Calculated properties

Sn2GeSi5 in Imm2, #44
functional: DFT-PBEsol
shear modulus (Hill average): 43.07 GPa
Young's modulus (Hill average): 107.5 GPa
highest zone-centre vibration of the computed cell: 435.6 cm⁻¹
energy relative to the Amm2 order: 11.46 meV/atom
Poisson's ratio (Hill average): 0.247
Vickers hardness (empirical estimate): 6.504 GPa